First-principles data

CdSn4Se5 [I4/mmm], (110) face, 11.8-Å-thick slab; HSE; theoretical band-gap energy 0.90 eV
YCo2Ge2 [P4/nmm]; r²SCAN; theoretical band-gap energy 0.00 eV
Ca3Ni4In4 [I-43m], (001) face, 7.7-Å-thick slab; LDA; theoretical band-gap energy 0.00 eV
TiW5Al2 [P-4m2]; GGA-PBEsol; theoretical band-gap energy 0.00 eV
monoclinic Pt3Si; HISS; theoretical band-gap energy 0.00 eV
Pt2AuZn7 [P3m1], (11-20) face, 4.3-Å-thick slab; r2SCAN+D3(BJ)-ATM+SOC; theoretical band-gap energy 0.00 eV
Ga2Al2BAs5 [R3m], (11-20) face, 5.8-Å-thick slab; HISS; theoretical band-gap energy 0.72 eV
Ti5Nb [Amm2]; GGA-PBEsol; theoretical band-gap energy 0.00 eV
IrGa2O6, thin film exposing the (010) face, approximately 10 Å thick, indexed in the ordered unit cell, with S on the outermost O sites; r²SCAN; theoretical band-gap energy 0.00 eV
CaNiSi2 [P63/mmc], (11-20) surface, 5.8 Å film; HSE; theoretical band-gap energy 0.00 eV
Ga3N2P [C2]; HSE; theoretical band-gap energy 1.96 eV
TiAuTl [F-43m]; LDA; theoretical band-gap energy 0.33 eV
Zr3Ru2Sn3 [P-62m]; GGA-PBEsol; theoretical band-gap energy 0.00 eV
La3Pd2CuAl3 [P-62m], (10-10) face, 18.8-Å-thick slab; BLYP; theoretical band-gap energy 0.00 eV
Ni3Sn2Sb2 [Cm], (010) face, 4.0-Å-thick slab; r²SCAN; theoretical band-gap energy 0.00 eV
NdAlH6 [R-3m], (11-20) face, 6.3-Å-thick slab; r²SCAN; theoretical band-gap energy 1.34 eV
Mn2Rh3Ge, thin film exposing the (010) face, approximately 13 Å thick, indexed in the ordered unit cell, with Cr on the outermost Mn sites; HSE; theoretical band-gap energy 0.00 eV
Ba3Ca3AsP5 [R3]; evGW@r2SCAN; theoretical band-gap energy 1.28 eV
Se [Cmcm], (001) surface, 11.3 Å film; HSEsol; theoretical band-gap energy 0.00 eV; vs observed: bulk Se (P3121): band gap 1.79 eV
Pt4SeS3O16 [Imm2]; r²SCAN; theoretical band-gap energy 0.38 eV
CsKNa2Te2 [P21/m]; HSE; theoretical band-gap energy 2.73 eV
K2NiO2, (110) film, about 11 Å thick, with Fe for the outermost Ni; HSE; theoretical band-gap energy 2.55 eV
MgYPt2, thin film exposing the (110) face, around 7 angstroms thick, outermost magnesium swapped out for cadmium; HSE03+SOC; theoretical band-gap energy 0.00 eV
Zn4TeSSe2 [Pm]; HSE06@PBE; theoretical band-gap energy 1.64 eV